Calculated properties

cubic In2O3 (space group Ia-3) in which Pb replaces 1.56% of the In atoms (4.8×10²⁰ cm⁻³), neutral periodic dopants (6 O neighbours), undoped r2SCAN lattice, 2 site symmetry | DFT-r2SCAN (remark: not checked against measurements; another form is close in energy, and other methods may prefer it) | (Δa/a)/N_dopant: 2.74 Å³ | computed ΔEg from dopant-induced strain only: -0.022 eV